Calculated properties

1. LaRu (space group P6<sub>3</sub>/mmc): HSEsol bulk modulus B<sub>0</sub> 98 GPa
2. half-Heusler ZrRhSb: PBEsol+SOC atomic volume 20.4 Å³/atom
3. CdAu<sub>2</sub>Sn (space group Fm-3m): HISS+SOC theoretical bandgap energy 0.00 eV
4. Co<sub>8</sub>AgPd (space group C2/m): GGA-PBEsol average distance between Pd and its 12 nearest neighbours 2.618 angstrom, average distance between Ag and its 12 nearest neighbours 2.622 angstrom
5. Y<sub>2</sub>AsN (space group P4/mmm): PET-OMat-S (machine-learned potential) formation energy from the elements -1.22 eV per atom
6. PdGeS4 (space group C2/m): r2SCAN+rVV10 formation energy from the elements -0.40 eV per atom
7. SnGe<sub>4</sub>SSe<sub>4</sub> (space group R3m), -3% uniaxial deformation along [0001]: SevenNet-l3i5 (machine-learned potential) lowest optical phonon frequency at Γ (imaginary shown as negative) 34.59 1/cm
8. InGa<sub>4</sub>As<sub>5</sub> (space group R3m): DD-PBE0+SOC theoretical bandgap energy 0.27 eV; vs experiment: Ga0.8In0.2As (alloy, F-43m): band gap = 1.13 eV (film, 300 K, direct, epitaxial single crystal on (100) GaAs, n = 1e17 to 1e18 cm-3, electroreflectance)
9. ZrTi2CuIn2 (space group I4/mmm): r2SCAN meta-GGA electronic DOS in a window of about ±0.4 eV centered on the Fermi energy 0.886 states/eV per atom
10. CdZn3S3Te (space group Cm): revPBE0 (remark: without LO-TO splitting) ω<sub>max</sub>(Γ) 297 1/cm
11. CsAgF5 (space group C2/m): PET-MAD-S 1.6 (machine-learned potential) Voigt–Reuss–Hill shear modulus 13.14 GPa, Hill-averaged Young's modulus 33.52 GPa, polycrystalline Poisson's ratio ν (Hill average) 0.275, longitudinal sound velocity v<sub>l</sub> (polycrystalline) 3.057 km s⁻¹, transverse elastic wave velocity in the polycrystal 1.703 km s⁻¹, Debye characteristic temperature from elastic data 217.1 K
12. Zr<sub>2</sub>AlC (space group R-3m): HSE06 hybrid DFT theoretical bandgap energy 0.00 eV
13. KNa<sub>2</sub>TlBrCl<sub>3</sub> (space group Pm), (001) in-plane biaxial strain of -1.5%: HSE06 hybrid DFT theoretical E<sub>g</sub> (direct) 4.671 eV, strain energy per atom 1.204 meV/atom, mean in-plane stress (negative in compression) -0.456 GPa
14. CsPSSe<sub>2</sub> (space group Immm), -1.6% uniaxial deformation along [100]: GGA-PBEsol strain energy per atom 0.831 meV/atom, uniaxial stress (tension positive) -0.542 GPa
15. Mn3Pt (space group Pm-3m): optB86b-vdW atomic volume 11.8 Å³/atom
16. NaAlAsH (space group P6<sub>3</sub>mc), +2% axial strain along [11-20] at fixed cross-section: GGA-PBEsol theoretical E<sub>g</sub> (direct) 2.182 eV